Simulation summary

With r2SCAN, we obtain for In₃AlN₂SbP [No. 8] a lattice constant a of 14.21 Å, a lattice constant b of 3.926 Å, a lattice constant c of 6.708 Å, a density of 5.531 g/cm³, a mean distance to the nearest neighbour of 2.196 Å and a β of the conventional cell of 117.6 °.